DFT results

BTe3O3F15 [P6_3/m] (-3% (0001) biaxial strain) was studied in TPSSh, where its calculated smallest direct gap equals 5.838 eV.
Within r2SCAN meta-GGA, ScLa2O2 [I4/mmm] is found to have a formation energy of -2.16 eV/atom.
NiCuLaGe2 [I-4m2] was studied in MACE-MPA-0 (machine-learned potential), where its elastic constant C44 equals 47.83 GPa, its Poisson's ratio (Hill average) equals 0.294, its longitudinal speed of sound in a polycrystal equals 4.524 km/s, its transverse speed of sound in a polycrystal equals 2.444 km/s and its elastic Debye temperature equals 310.3 K.
Within HSE06 hybrid DFT, Hf3B2N [P-3m1] (+2.4% [0001] uniaxial strain) is found to have a volume of 13.3 Å³/atom.
Sn4InNi2Au [P-3m1] (-1% (11-20) biaxial strain) was studied in PBEsol+DMFT, where its largest lasting moment of a d shell in the paramagnet equals 0.035 μB, its largest instantaneous moment of a d shell equals 0.942 μB and its mass enhancement of the quasiparticles equals 1.089.
Within r2SCAN meta-GGA, Sn2YN3 [I4/mmm] is found to have a density of states within about 0.2 eV of the Fermi level of 0.273 states/eV per atom.
Cs3H2F [I4/mmm] was studied in r²SCAN+D3(BJ), where its volume equals 29.4 Å³/atom.
Within MS-B86bl, VZrS3Se [Pm] (+0.75% [010] uniaxial strain) is found to have a magnetic moment of 0.17 μB/atom.
Sc2STe2 [R-3m] (+0.8% (0001) biaxial strain) was studied in HSE06 hybrid DFT, where its calculated smallest direct gap equals 1.638 eV.
CsScSe2O8 [P-3m1] (fixed ScTlSe2O8 cell) was studied in r2SCAN meta-GGA, where its electron effective mass equals 0.66 m_e.
Measurements on BaCu2SnS4 (phase not stated) at ambient pressure find a band gap of 2.0 eV (approximate experimental value). copper barium tin sulfide (BaCu2SnS4) [I222] (under 4 GPa) was studied in DFT (PBEsol), where its calculated band gap equals 0.45 eV.
Within B3LYP, C20H10N4S2 [P-1] is found to have a calculated smallest direct gap of 1.804 eV.
Within r2SCAN meta-GGA, titanium sesquisulfide (Ti2S3) [R-3] (-1.5% [11-20] uniaxial strain) is found to have a calculated band gap of 0.00 eV.
CuB2SiO6 [R-3] was studied in r2SCAN meta-GGA, where its volume equals 8.2 Å³/atom.
Within r2SCAN meta-GGA, K2BrI [P4/mmm] (remark: without LO-TO splitting) is found to have a highest zone-center phonon of 136 cm-1.
Tl3ClBr2 [P-3m1] was studied in HSEsol+SOC (remark: doubtful), where its hole mass (harmonic mean over directions) equals 0.350 m_e.
Ga3B3As4Sb2 [P3m1] (-3.6% (0001) biaxial strain) was studied in PET-MAD-S 1.6 (machine-learned potential), where its volume equals 18.6 Å³/atom.
AlGa2InSb4 [Ama2] was studied in SevenNet-l3i5+D3(BJ) (machine-learned potential), where its volume equals 30.0 Å³/atom.
Within r2SCAN meta-GGA, Sc2AgLiSe4 [I-4] is found to have an electron effective mass of 1.12 m_e.
Within HSE06 hybrid DFT, CuCNS [P63mc] is found to have an electron effective mass of 0.79 m_e.
BiScCd2O6 [R3] was studied in HSE06 hybrid DFT, where its density equals 7.365 g/cm³, its mean distance to the nearest neighbour equals 2.107 Å, its lattice constant a equals 5.579 Å, its lattice constant c equals 14.42 Å and its mean distance from the Sc site to its 6 nearest neighbours equals 2.128 Å.
Ti5C4O [R-3m] was studied in MACE-MPA-0 (machine-learned potential), where its formation energy equals -1.31 eV/atom.
Pd2PtCoSi4 [Pm] was studied in r2SCAN meta-GGA, where its mean distance from the Pd site to its 10 nearest neighbours equals 2.647 Å.
Within r2SCAN meta-GGA, PtAu5 [P-62m] (-1% uniaxial strain along [1-100]) is found to have a lattice constant a of 4.934 Å, a lattice constant c of 4.845 Å, a density of 19.05 g/cm³, a mean distance to the nearest neighbour of 2.821 Å, a shortest distance from Au to its first shell of neighbours of 2.796 Å and a longest distance from Au to its first shell of neighbours of 2.941 Å.